DFT results

crystal; symmetry; method; energy of formation [eV per atom]
Ho2O2S; P-3m1, trigonal; r2SCAN+rVV10; -3.61
inverse spinel MgIn2O4; Imma, orthorhombic; r2SCAN+rVV10; -2.19